Computed values

Within HSE, a Si vacancy near the interface of SiO2 on 4H-SiC(1-100) (1.0 Å into the 4H-SiC from interface 1, at a site bonded to 3 C + 1 O) (remark: one site in one model; its rebonding leaves an atom further out short of a bond; this method missed its lab check) is found to have an A_iso(C-13) at the site of maximum spin density, q = -3 of 45.0 MHz.
extra C atom at an interstitial site near the amorphous Al2O3/amorphous InGaZn4O7 interface (1.3 Å into the amorphous Al2O3 from interface 2, bonded to 2 O + 1 Zn at charge +2, bonded to 1 Al + 1 In + 2 O at charge 0) was studied in HSE (remark: one site in one model; this method missed its lab check), where its A_iso(C-13) at the site of maximum spin density, q = +1 equals 61.3 MHz.